ordered Zr<sub>0.5</sub>Ti<sub>0.5</sub>Si (Pmc2<sub>1</sub>)
functional: SevenNet-l3i5 (machine-learned potential)
formation energy from the elements: -0.83 eV per atom

ordered Sc<sub>0.6</sub>In<sub>0.4</sub>N (C2/m)
functional: PBE
formation energy from the elements: -0.99 eV per atom

15R-zinc sulphide
functional: LDA
remark: doubtful: it includes the strain energy of another functional's geometry
formation energy from the elements: -0.94 eV per atom
experiment: ZnS (zinc blende, F-43m): formation enthalpy -49.2 kcal/mol (298 K)

D022 Pd<sub>3</sub>In
functional: PET-OMat-S (machine-learned potential)
formation energy from the elements: -0.46 eV per atom

BaSbCl (Cc)
functional: PBEsol
remark: doubtful: it includes the strain energy of another functional's geometry
formation energy from the elements: -1.08 eV per atom

Al4 Ni3 (C2/m)
functional: PBEsol
formation energy from the elements: -0.41 eV per atom

C2 I2 La1 Y1 (Cm)
functional: MACE-MPA-0 (machine-learned potential)
remark: doubtful: it includes the strain energy of another functional's geometry
formation energy from the elements: -1.00 eV per atom

Ge2 Si4 Ti3 (C222)
functional: WC
remark: doubtful: it includes the strain energy of another functional's geometry
formation energy from the elements: -0.56 eV per atom

NaTl-type NaIn
functional: PET-OMAD-S (machine-learned potential)
formation energy from the elements: -0.15 eV per atom

N4 O3 Si3 Y2 (P-42<sub>1</sub>m)
functional: PBEsol
remark: doubtful: it includes the strain energy of another functional's geometry
formation energy from the elements: -2.16 eV per atom

S1 Se2 Sn2 Te1 (Pm)
functional: SevenNet-0 (machine-learned potential)
remark: doubtful: it includes the strain energy of another functional's geometry
formation energy from the elements: -0.30 eV per atom

Bi1 Cl4 Li1 (C2/m), two-dimensional structure, 1-layer slab
functional: LDA
formation energy from the elements: -1.46 eV per atom

potassium hydrogen difluoride (I4/mcm)
functional: LDA
formation energy from the elements: -2.53 eV per atom
experiment: formation enthalpy -927.7 kJ/mol (298.15 K)

GaAl2P3 (Imm2)
functional: MACE-MPA-0+D3(BJ) (machine-learned potential)
formation energy from the elements: -0.52 eV per atom

HfZr2CN2 (Imm2)
functional: PBEsol
formation energy from the elements: -1.68 eV per atom

Al1 As3 In4 P2 (Cm)
functional: LDA
remark: doubtful: it includes the strain energy of another functional's geometry
formation energy from the elements: -0.26 eV per atom

Cd8 Mg1 Se10 Zn1 (Pm)
functional: PBEsol
remark: doubtful: it includes the strain energy of another functional's geometry
formation energy from the elements: -0.62 eV per atom

C1 Si3 (P3)
functional: MACE-MPA-0 (machine-learned potential)
formation energy from the elements: 0.22 eV per atom

Cs4BiNbBr3Cl9 (Cm)
functional: MACE-MPA-0 (machine-learned potential)
remark: doubtful: it relaxed to a cell whose proportions differ from the given one's by over 8%
formation energy from the elements: -1.65 eV per atom

silicon carbide (Iba2)
functional: PBE
formation energy from the elements: 0.43 eV per atom
experiment: SiC (β, cubic, F-43m): formation enthalpy -65.3 kJ/mol (298 K)

Cd2 S3 Se1 Te2 Zn4 (Cm)
functional: PBE
formation energy from the elements: -0.57 eV per atom

Co3 Pd2 (I4/mmm)
functional: PBEsol
formation energy from the elements: 0.07 eV per atom

SrCuO2 (Cmcm)
functional: PBE
formation energy from the elements: -1.73 eV per atom

orthorhombic dimolybdenum carbide
functional: PBE
remark: doubtful: it includes the strain energy of another functional's geometry
formation energy from the elements: -0.19 eV per atom
experiment: formation enthalpy -52.3 kJ/mol (orthorhombic, 298 K)